Simulation summary

a-InGaZnO4 at a low density of 5.24 g/cm³, In atom (neighbours O at 2.12, 2.18, 2.19, 2.28 and 2.50 Å; H at 1.83 Å; nearest metal Ga at 2.92 Å; 1.83 Å from the defect) at interstitial H (charge -1; as H on metal; nearest metals In at 1.8 Å, Zn at 2.0 Å, Zn at 2.4 Å, Zn at 2.5 Å and In at 3.2 Å)
functional: LAK on r2SCAN geometries
remark: such values missed their lab check, which had only other elements; a learned potential made the glass; usually not the lowest form at this charge
C_Q (e²qQ/h) of ¹¹⁵In: -254 MHz
asymmetry parameter of the nuclear quadrupole interaction: 0.41